| compound | system | method | remark | harm. freq. [1/cm] |
|---|---|---|---|---|
| α-cristobalite SiO2(101) with 4.9 single silanols per nm² | band of the rock of CH3 bonded to N (the 2nd highest in wavenumber of 4 such; one mode per cell) at the reacting site after the step O-H* + SiMe2(NMe2)2 → O-SiMe2(NMe2)* + HNMe2, 1.6 nm² cell | r2SCAN+rVV10 | such values missed their lab check in r2SCAN+rVV10; the product may have lower forms | 1181 |
| pristine Si(001)(2×1) | band of the wag of PH2 bonded to Si (one mode per cell) at the reacting site after the step PH3(g) → PH2* + H* (at the two atoms of one dimer (bare Si and bare C)), in-plane cell area of 2.4 nm² | r2SCAN+rVV10 | the product may have lower forms | 634 |